First-principles data

Formula & Space group & Case & Theory & Remark & Result \\
\hline
GaAl$_2$N$_3$ & Cmc2$_1$ & neutral N-site vacancy (VN) (site 3 of 3), 48 atoms/cell & DFT-r2SCAN & - & M$_{tot}$ per cell 1 Bohr magnetons; maximum local spin moment 0.045 Bohr magnetons \\
CdZn7S8 & P3m1 & Li substituting for Cd, 1 in 4 & DFT-r2SCAN & - & unit-cell edge length a 3.825 Å; cell length c 25.30 Å; ⟨d$_{NN}$⟩ (dopant site, 4-fold coordination) 2.360 Å; volume change per atom -1.027 % \\
Sb$_2$Se$_3$ & - & As-for-Se substitution (AsSe) (site 2 of 3) in a sheet, 8.33% As doping & DFT (LDA) & - & work function φ 5.0 eV \\
YScO$_3$ (010) & P2$_1$/m & film thickness 7.5 Å & DFT-r2SCAN & - & ionization potential (IP) 5.0 eV \\
SrAg$_2$ & - & slab model of the (110) surface, ~8 Å thick, outermost Ag replaced by Zn & DFT-PBE & doubtful & density of electronic states g(E) within roughly 0.2 eV on either side of the Fermi level 0.502 states/eV per atom \\
B-phase VO$_2$ (001) & - & film thickness 12.3 Å & r2SCAN+D3(BJ)-ATM & doubtful: it includes the strain energy of another functional's geometry & γ$_{surf}$ 0.8 J/m2 \\
LaIrSi3 & I4mm & neutral La vacancy, 25-atom cell & BLYP & - & density of electronic states g(E) within roughly 0.4 eV on either side of the Fermi level 0.338 states/eV per atom \\
Ge$_2$SiN$_4$ & Cc & neutral Ge-site vacancy (VGe) (site 1 of 2), 28 atoms/cell & DFT-PBE & doubtful & maximum local spin moment 0.509 Bohr magnetons \\
TaVO$_5$ (010) & P2$_1$/m & film thickness 5.6 Å & r2SCANh & - & ionization potential (IP) 7.8 eV \\
Zr$_4$Ti$_2$NbMoSi$_8$ & Cm & - & DFT-r2SCAN & - & density of electronic states g(E) within roughly 0.4 eV on either side of the Fermi level 0.445 states/eV per atom \\
CdCl$_2$ & P$\bar{4}$m2 & free-standing 2D crystal, number of layers: 3 & r2SCAN+rVV10 & - & electron effective mass 0.42 m_0 \\
ordered Ga$_{0.25}$Al$_{0.75}$As & P2/m & - & WC & - & density of electronic states g(E) within roughly 0.4 eV on either side of the Fermi level 0.322 states/eV per atom \\
Mg2BeB2O6 & Pnn2 & - & HSE06@PBE & - & theoretical energy band gap 7.7 eV \\
ordered Ga$_{0.5}$Al$_{0.5}$N (11$\bar{2}$0) & P3m1 & film thickness 4.8 Å & PBE0@PBE & - & ionization potential (IP) 6.7 eV \\
half-Heusler MnCoSb (110) & - & film thickness 4.1 Å & DFT-PBE & - & net spin moment 1.0 μB per atom \\
In$_4$NAs$_3$ (11$\bar{2}$0) & R3m & film thickness 6.1 Å & DFT-PBEsol & doubtful: it includes the strain energy of another functional's geometry & γ$_{surf}$ 0.5 J/m2 \\